First-principles data

elementary step NH3* + Br* → NH2* + HBr* on Mo(111)
functional: optB88-vdW//rev-vdW-DF2
remark: the same calculation in rev-vdW-DF2 missed its lab check
activation barrier from reactants adsorbed at infinite separation: 2.00 eV

reaction Ru(acac)2(CO)2* + O* → Ru(acac)(CO)2* + CH3C(O)2CHC(CH3)O* on Ru(10-15), acac: acetylacetonate
functional: RPBE//rev-vdW-DF2
remark: a much lower path may exist; DFT didn't follow the whole path
activation barrier from reactants adsorbed at infinite separation: 1.76 eV

elementary step CHCHCCHC* + O* → CCHCCHC* + OH* on Rh(111)
functional: optB88-vdW//rev-vdW-DF2
remark: the same calculation in rev-vdW-DF2 missed its lab check
activation barrier from reactants adsorbed at infinite separation: 1.75 eV